* NaCl3 (Pnma), holes: HSE06 + SOC (remark: The holes are so heavy that they may hop rather than move in bands, which the calculation assumes) S at carrier concentration 1e+18 cm⁻³ and T = 300 K 758 uV/K, S at carrier concentration 1e+19 cm⁻³ and T = 300 K 560 uV/K, S at carrier concentration 1e+20 cm⁻³ and T = 300 K 363 uV/K, S at carrier concentration 1e+21 cm⁻³ and T = 300 K 178 uV/K
* SiC (P6$_3$mc), mobile electrons: r2SCAN + SOC S at carrier concentration 1e+18 cm⁻³ and T = 300 K -490 uV/K, S at carrier concentration 1e+19 cm⁻³ and T = 300 K -295 uV/K, S at carrier concentration 1e+20 cm⁻³ and T = 300 K -122 uV/K, S at carrier concentration 1e+21 cm⁻³ and T = 300 K -32 uV/K
* Li$_4$Ba$_3$Sb$_4$ (Immm), hole transport: HSE06 + SOC S at carrier concentration 1e+18 cm⁻³ and T = 300 K -5 uV/K
* γ-Y$_2$Si$_2$O$_7$, mobile electrons: r2SCAN + SOC S at carrier concentration 1e+21 cm⁻³ and T = 300 K -30 uV/K
* SrTeO$_4$ (Pbcn), mobile electrons: r2SCAN + SOC S at carrier concentration 1e+21 cm⁻³ and T = 300 K -17 uV/K
* monoclinic AgSbS$_2$ (C2/c), mobile electrons: r2SCAN + SOC S at carrier concentration 1e+21 cm⁻³ and T = 300 K -26 uV/K
* Na6Ge2S7 (C2/c), holes: HSE06 + SOC (remark: The holes are so heavy that they may hop rather than move in bands, which the calculation assumes) S at carrier concentration 1e+21 cm⁻³ and T = 300 K 134 uV/K
* BaSrSn (Pnma), hole transport: r2SCAN + SOC (remark: The undoped crystal's own electrons and holes change the coefficient by 10 μV/K or more up to 10¹⁹ per cm³ at 600 K and up to 10²⁰ at 900 K, and the second set's often at heavier doping and lower temperature too. Those values, of which some even have their sign reversed, hang on the gap, and on giving electrons and holes the same relaxation time. r2SCAN usually makes a gap too narrow. HSE06 gives these bands a gap of 0.33 eV) S at carrier concentration 1e+21 cm⁻³ and T = 300 K 18 uV/K
* NH$_4$GaF$_4$ (I4/mcm), hole transport: HSE06 + SOC S at carrier concentration 1e+18 cm⁻³ and T = 300 K 618 uV/K, S at carrier concentration 1e+19 cm⁻³ and T = 300 K 421 uV/K, S at carrier concentration 1e+20 cm⁻³ and T = 300 K 234 uV/K
* AlSnSe (R-3m), holes: HSE06 + SOC S at carrier concentration 1e+18 cm⁻³ and T = 300 K -11 uV/K, S at carrier concentration 1e+19 cm⁻³ and T = 300 K -9 uV/K, S at carrier concentration 1e+20 cm⁻³ and T = 300 K 15 uV/K, S at carrier concentration 1e+21 cm⁻³ and T = 300 K 7 uV/K
* LaAuSb2 (P4/nmm), holes: r2SCAN + SOC (remark: The undoped crystal's own electrons and holes change the coefficient by 10 μV/K or more up to 10²¹ per cm³ at 300 K, up to 10²¹ at 600 K and up to 10²¹ at 900 K, and the second set's often at heavier doping and lower temperature too. Those values, of which some even have their sign reversed, hang on the overlap, and on giving electrons and holes the same relaxation time. r2SCAN can close a real gap. HSE06 gives these bands no gap) S at carrier concentration 1e+18 cm⁻³ and T = 300 K -12 uV/K, S at carrier concentration 1e+19 cm⁻³ and T = 300 K -12 uV/K, S at carrier concentration 1e+20 cm⁻³ and T = 300 K -14 uV/K
* YTeO$_3$(NO$_3$) (Cmce), hole transport: HSE06 + SOC S at carrier concentration 1e+21 cm⁻³ and T = 300 K 75 uV/K
* SrIn$_2$Se$_2$S$_2$ (Cccm), mobile electrons: HSE06 + SOC S at carrier concentration 1e+21 cm⁻³ and T = 300 K -29 uV/K
* MgOs3B4 (Cmcm), holes: r2SCAN + SOC (remark: The undoped crystal's own electrons and holes change the coefficient by 10 μV/K or more up to 10²¹ per cm³ at 300 K, up to 10²¹ at 600 K and up to 10²¹ at 900 K, and the second set's often at heavier doping and lower temperature too. Those values, of which some even have their sign reversed, hang on the overlap, and on giving electrons and holes the same relaxation time. r2SCAN can close a real gap. HSE06 gives these bands no gap) S at carrier concentration 1e+20 cm⁻³ and T = 300 K 1 uV/K, S at carrier concentration 1e+21 cm⁻³ and T = 300 K -3 uV/K
* Ba$_2$SiS$_4$ (Pnma), mobile electrons: HSE06 + SOC S at carrier concentration 1e+21 cm⁻³ and T = 300 K -29 uV/K
* C11H9CuIN3O (P-1), electrons: r2SCAN + SOC (remark: The undoped crystal's own electrons and holes change the coefficient by 10 μV/K or more up to 10¹⁸ per cm³ at 900 K, and the second set's often at heavier doping and lower temperature too. Those values hang on the gap, and on giving electrons and holes the same relaxation time. r2SCAN usually makes a gap too narrow. HSE06 gives these bands a gap of 2.62 eV) S at carrier concentration 1e+21 cm⁻³ and T = 300 K -72 uV/K
* NASICON-type BaZr$_4$(PO$_4$)$_6$, mobile electrons: r2SCAN + SOC (remark: The electrons are so heavy that they may hop rather than move in bands, which the calculation assumes) S at carrier concentration 1e+20 cm⁻³ and T = 300 K -318 uV/K, S at carrier concentration 1e+21 cm⁻³ and T = 300 K -123 uV/K
* In$_4$S$_3$ (Pnnm), hole transport: r2SCAN + SOC (remark: The undoped crystal's own electrons and holes change the coefficient by 10 μV/K or more up to 10¹⁸ per cm³ at 900 K, and the second set's often at heavier doping and lower temperature too. Those values hang on the gap, and on giving electrons and holes the same relaxation time. r2SCAN usually makes a gap too narrow. HSE06 gives these bands a gap of 1.03 eV) S at carrier concentration 1e+21 cm⁻³ and T = 300 K 27 uV/K
* Bi$_2$GeO$_5$ (C2/c), mobile electrons: r2SCAN + SOC S at carrier concentration 1e+21 cm⁻³ and T = 300 K -36 uV/K
* CaScO(AsO$_4$) (C2/c), hole transport: HSE06 + SOC S at carrier concentration 1e+18 cm⁻³ and T = 300 K 722 uV/K, S at carrier concentration 1e+19 cm⁻³ and T = 300 K 523 uV/K, S at carrier concentration 1e+20 cm⁻³ and T = 300 K 329 uV/K, S at carrier concentration 1e+21 cm⁻³ and T = 300 K 147 uV/K
* KLiYF5 (P21/c), electrons: r2SCAN + SOC S at carrier concentration 1e+21 cm⁻³ and T = 300 K -12 uV/K
* Sr$_2$Te$_3$O$_8$ (C2/c), mobile electrons: r2SCAN + SOC S at carrier concentration 1e+21 cm⁻³ and T = 300 K -75 uV/K
* ordered SnTe$_{0.2}$S$_{0.8}$ (C2/m), mobile electrons: HSE06 + SOC S at carrier concentration 1e+21 cm⁻³ and T = 300 K -33 uV/K
* Sb$_4$S$_3$ (R$\bar{3}$m), hole transport: r2SCAN + SOC (remark: The undoped crystal's own electrons and holes change the coefficient by 10 μV/K or more up to 10²⁰ per cm³ at 300 K, up to 10²¹ at 600 K and up to 10²¹ at 900 K, and the second set's often at heavier doping and lower temperature too. Those values, of which some even have their sign reversed, hang on the overlap, and on giving electrons and holes the same relaxation time. r2SCAN can close a real gap. HSE06 gives these bands no gap) S at carrier concentration 1e+21 cm⁻³ and T = 300 K -9 uV/K